DFT results

Formula; Space group; Theory; Remark; Result
MnCoB4; Pmm2; MACE-MPA-0 (machine-learned potential); doubtful: it relaxed to a cell whose proportions differ from the given one's by over 8%; "G_VRH 151.1 GPa; Young's modulus (Voigt–Reuss–Hill average) 370.7 GPa; Poisson's ratio (Voigt–Reuss–Hill average) 0.227; vL (polycrystal) 8.626 km/s; aggregate shear-wave velocity VS 5.128 km/s; elastic Debye temperature θD 861.0 K"
RbAlHf2S6; P4/mmm; SevenNet-l3i5+D3(BJ) (machine-learned potential); -; "G_VRH 31.92 GPa; Young's modulus (Voigt–Reuss–Hill average) 82.78 GPa; elastic stiffness coefficient c11 117.8 GPa; elastic stiffness coefficient c12 54.27 GPa; elastic stiffness coefficient c13 25.79 GPa; elastic stiffness coefficient c33 163.6 GPa"
AlIn2Ga9Se3S9; P31m; MACE-MPA-0+D3(BJ) (machine-learned potential); -; "G_VRH 22.15 GPa; Young's modulus (Voigt–Reuss–Hill average) 54.88 GPa; frequency of the highest optical mode at Γ in the computed cell 410.6 cm-1; ΔE_mix vs. P3m1 InGa3SeS3 and P3m1 AlGa3SeS3 -2.549 meV/atom; Poisson's ratio (Voigt–Reuss–Hill average) 0.239"
Cd4Te3Se; P-43m; PBE; -; "G_VRH 14.03 GPa; Young's modulus (Voigt–Reuss–Hill average) 37.47 GPa; ΔE_mix vs. F-43m CdTe and F-43m CdSe 9.720 meV/atom; Poisson's ratio (Voigt–Reuss–Hill average) 0.335; vL (polycrystal) 3.201 km/s; aggregate shear-wave velocity VS 1.593 km/s"
AgCuAl3; P3m1; MACE-MPA-0 (machine-learned potential); -; "G_VRH 23.35 GPa; Young's modulus (Voigt–Reuss–Hill average) 63.98 GPa; elastic stiffness coefficient c11 125.9 GPa; elastic stiffness coefficient c12 74.41 GPa; elastic stiffness coefficient c13 55.78 GPa; elastic stiffness coefficient c33 119.0 GPa"
RhSb2Se8; P-1; PET-OMAD-S (machine-learned potential); -; "G_VRH 20.24 GPa; Young's modulus (Voigt–Reuss–Hill average) 52.99 GPa; frequency of the highest optical mode at Γ in the computed cell 214.7 cm-1; Poisson's ratio (Voigt–Reuss–Hill average) 0.309; vL (polycrystal) 3.387 km/s; aggregate shear-wave velocity VS 1.780 km/s"
AlIn2GaO6; R3; MACE-MPA-0+D3(BJ) (machine-learned potential); -; "G_VRH 84.49 GPa; Young's modulus (Voigt–Reuss–Hill average) 218.2 GPa; elastic stiffness coefficient c11 333.7 GPa; elastic stiffness coefficient c12 153.6 GPa; elastic stiffness coefficient c13 98.10 GPa; elastic stiffness coefficient c33 238.9 GPa"
zinc-blende SiGe; -; PBE; -; "G_VRH 55.29 GPa; Young's modulus (Voigt–Reuss–Hill average) 133.0 GPa; elastic stiffness coefficient c11 130.3 GPa; elastic stiffness coefficient c12 46.73 GPa; elastic stiffness coefficient c44 66.68 GPa; Poisson's ratio (Voigt–Reuss–Hill average) 0.203"
HfMoN2; P-6m2; PET-OMAD-S (machine-learned potential); -; "G_VRH 125.2 GPa; Young's modulus (Voigt–Reuss–Hill average) 327.5 GPa; elastic stiffness coefficient c11 439.1 GPa; elastic stiffness coefficient c12 194.9 GPa; elastic stiffness coefficient c13 209.4 GPa; elastic stiffness coefficient c33 459.2 GPa"
Ta2TiVO8; Cm; SevenNet-l3i5 (machine-learned potential); -; "G_VRH 48.78 GPa; Young's modulus (Voigt–Reuss–Hill average) 132.3 GPa; frequency of the highest optical mode at Γ in the computed cell 871.7 cm-1"
LaY3Ta2Nb2O16; C2; MACE-MPA-0 (machine-learned potential); -; "G_VRH 57.90 GPa; Young's modulus (Voigt–Reuss–Hill average) 151.9 GPa; frequency of the highest optical mode at Γ in the computed cell 778.6 cm-1; ΔE_mix vs. C2 La2TaNbO8 and C2 Y2TaNbO8 7.289 meV/atom; Poisson's ratio (Voigt–Reuss–Hill average) 0.311; vL (polycrystal) 5.754 km/s"
SnSi5Ge5C; Pm; PET-MAD-S 1.6 (machine-learned potential); -; "G_VRH 47.38 GPa; Young's modulus (Voigt–Reuss–Hill average) 118.9 GPa; frequency of the highest optical mode at Γ in the computed cell 707.9 cm-1; ΔE_mix vs. Pm SnSi5Ge6 and Pm SnSi5C6 184.2 meV/atom; Poisson's ratio (Voigt–Reuss–Hill average) 0.255; estimated Vickers hardness (empirical correlation) 7.154 GPa"